Crystal & Case & Theory & Remark & Result \\
\hline
clean (001) surface of silicon with 2×1 periodicity & reaction Si3H8(g) → SiH(SiH3)2* + H* (dissociative adsorption) at neighbouring atoms of two dimers in one row (bare Si and bare Si), A = 2.36 nm² per surface cell & HSE06-D3(BJ)//r2SCAN+rVV10 & not checked against measurements & adsorption energy before reaction, E(adsorbed) − E(separated) -1.01 eV \\
OH-terminated α-cristobalite SiO₂(101), 4.9 single SiOH/nm² & reaction O-H* + YCp3 → O-Y(C5H5)2* + CpH (first ligand exchange), A = 1.63 nm² per surface cell & HSE06-D3(BJ)//r2SCAN+rVV10 & not checked against measurements & adsorption energy before reaction, E(adsorbed) − E(separated) -1.50 eV; ΔE_rxn from the separated reactants to the separated products -0.84 eV; reaction energy ΔE, separated reactants → separated products, at the most favorable site found -1.10 eV; energy of the adsorbed products relative to the separated reactants, before desorption -1.51 eV; desorption energy of the gas-phase product 0.68 eV \\